Simulation summary

According to r2SCAN+rVV10, the reaction [C5H7O2]* + MoO2Br2 → Br* + [C5H7O2]MoO2Br* at a full inhibitor layer of acetylacetone (enol) (bound by Hacac → C5H7O2* + ½ H2; 3.3 per nm²) on bare Mo(110) (1.54 nm² cell) (remark: not checked against measurements; from a constrained structure, not a true saddle; the adsorbed precursor is ionized, so this holds only at about one per cell; the true top may be higher) has an activation energy E_a referenced to the adsorbed state of 1.31 eV.

According to ωB97M-V/SMD//B3LYP-D4, the HF-induced splitting of the Si–N bond in a water-solvated silicon nitride cluster (Si(NH2)(OH)2-NH2) (3 further explicit waters, etchant at 1 mol/L, associative path) (remark: this method missed its lab check) has a G_rel of the reactant complex (RC) at 25 °C, with the infinitely separated reactants set to zero of -13.1 kJ mol⁻¹, a relative Gibbs energy of TS1 (Si-F formation, 25 °C, separated reactants taken as zero) of 10.9 kJ mol⁻¹, a Gibbs energy of the addition intermediate at 25 °C measured from the isolated reactants of -46.7 kJ mol⁻¹, a ΔG of TS2 vs. separated reactants (Si–N cleavage, 25 °C) of -31.1 kJ mol⁻¹ and a ΔG_PC relative to isolated reactants (T = 25 °C) of -90.3 kJ mol⁻¹.

At the optB88-vdW on rev-vdW-DF2 geometries level, an ordered monolayer of the phosphonic acid C12H27O3P (R-PO(OH)2 → RPO3H* + ½ H2, R = dodecyl) on clean Cu(100) single-crystal surface (remark: not checked against measurements; a small difference, which magnifies errors) shows a ΔE_rxn per additional molecule for a coverage change from 3.94 to 4.51 nm⁻² (exothermic if negative) of -4.3 eV.

According to DD-r2SCAN, a complex of a N atom occupying an O lattice site and a F atom occupying an O lattice site in monoclinic HfO2 (in its lowest form at each charge) (remark: the supercell may bias an open shell's anisotropy; unreliable, as a carrier is only weakly bound; not checked against measurements) has a lowest principal elastic dipole moment at charge -1 and E_F = E_v (positive sign: defect expands the lattice) of 1.6 eV, an intermediate principal double-force moment of the defect (elastic dipole, positive = expansive), charge -1, Fermi level at the top of the valence band of 2.9 eV and a largest elastic dipole eigenvalue at charge -1, Fermi energy at the valence-band maximum (positive if the lattice expands) of 11.3 eV.

According to transition-state theory on rev-vdW-DF2//r2SCAN+rVV10, bis(ethylcyclopentadienyl)ruthenium adsorbed on a full inhibitor layer of pyrrole (bound by pyrrole → C4H4N* + ½ H2; 3.9 per nm²), less one molecule per cell, on clean TiN(100) (1.78 nm² cell, gas at 10 Pa) (remark: not checked against measurements; its electronic state is in doubt; the adsorbed precursor has a lower state, perhaps behind a barrier; the inhibitors move aside, over an unknown barrier; with estimated vibrations) has a log10(θ) at adsorption-desorption equilibrium for the intact molecule, 250 °C, reactions ignored of -6.1.

At the optB88-vdW//rev-vdW-DF2 level, Me-amd-covered Al/Sc-terminated Al3Sc(111) (2.03 nm² cell, Me-amd: N,N'-dimethylacetamidinate) (remark: not checked against measurements) shows an average formation energy ΔE_form per adsorbed species at 3.4 adsorbates/nm², with gaseous CH4, NH3 and H2 as references of 2.89 eV and an average formation energy ΔE_form per adsorbed species at 3.9 adsorbates/nm², with gaseous CH4, NH3 and H2 as references of 3.24 eV.

According to PBE0-D3(BJ)//ωB97X-D3(BJ), the gas-phase dissociation Si(SiH3)F3 → Si(SiH3)F2 + F (remark: not checked against measurements) has a ΔE_diss(0 K) of 6.57 eV.

At the transition-state theory on rev-vdW-DF2//r2SCAN+rVV10 level, bis(ethylcyclopentadienyl)ruthenium adsorbed on a full inhibitor layer of acetic acid (bound by AcOH + NH2* → C2H3O2* + NH3; 4.3 per nm²), less one molecule per cell, on amorphous Si3N4 with 4.3 NH2 and 4.3 NH per nm² (1.16 nm² cell) (remark: not checked against measurements; one patch of a glass that a learned potential made; the slab has a lower form; with estimated vibrations) shows an Arrhenius E_a for molecular desorption at 250 °C of 0.69 eV, a log10[k_des,mol (s⁻¹)] at 150 °C of 9.9, a log10[k_des,mol (s⁻¹)] at 250 °C of 11.5 and a log10[k_des,mol (s⁻¹)] at 350 °C of 12.6.

At the transition-state theory on ωB97M-V//r2SCAN+rVV10 level, the reaction Ru(tmm)(CO)3 → Ru(tmm)(CO)2* + CO (Ru(tmm)(CO)3 = tricarbonyl(trimethylenemethane)ruthenium) at a full inhibitor layer of CF3COOH (bound by CF3COOH + OH* → C2O2F3* + H2O; 3.4 per nm²), less one molecule per cell, on non-crystalline SiO2 with 4.1 surface OH groups per square nanometer (1.45 nm² cell, gas at 10 Pa) (remark: not checked against measurements; an unconfirmed saddle; one patch of a glass that a learned potential made; the slab has a lower form; with estimated vibrations) shows a log10 of the first-order rate constant for reaction of the adsorbed species, in s⁻¹, at 250 °C of -4.6.

According to r2SCAN+rVV10, polar orthorhombic (Pca21) HfO2 with In on 12.5% of the cation sites and Ta on 12.5% of the cation sites (stress-free, one quasi-random Hf24In4Ta4O64 cell, lowest unconstrained path found for polarization reversal in 32 formula units) (remark: not checked against measurements; the saddle is unconfirmed) has a ferroelectric switching barrier of 50.3 meV per formula unit.

At the r2SCAN+rVV10 level, AlMe3 adsorbate on Si(100)-(2×1) with every dimer atom carrying one Cl (coverage 0.85 per nm², reacted: split into AlC2H6Cl (with Cl from the surface, unbound) and CH3 (on Si), 1 Al-C bond opened) (remark: not checked against measurements; counts from the monomer, though the vapour can be largely dimers; other products may be lower) shows a reaction energy for chemisorption from the gas, with reaction at the surface (negative = exothermic) of -1.43 eV.

At the PBEsol + transition-state theory with r2SCAN vibrations level, Al3 Zr4 (space group P6/mmm, #191) (0.2 at.% excess Al) (remark: the same calculation in r2SCAN missed its lab check on diffusion in compounds; leaves out a mechanism that could be faster; a lower path may exist) shows an E_a of the formula-unit net-transport diffusivity (not tracer) at 300 °C, ∥ c of 4.26 eV, a lg(D_∥c/(cm²/s)) for net, non-tracer transport of complete formula units, T = 100 °C of -57.4, a lg(D_∥c/(cm²/s)) for net, non-tracer transport of complete formula units, T = 300 °C of -37.3 and a lg(D_∥c/(cm²/s)) for net, non-tracer transport of complete formula units, T = 400 °C of -31.7.